With PET-MAD-S 1.6 (machine-learned potential), we obtain for a neutral tellurium monovacancy (V_Te) (site 1 of 4) in CdZn5Te6 in R3, #146 (24-atom cell, from the pure elements) an E_f of 3.04 eV.
Calculations on AgSnCrSe3 in Cmcm, #63 with DFT (PBEsol) yield a mean atomic volume of 22.7 A^3/atom.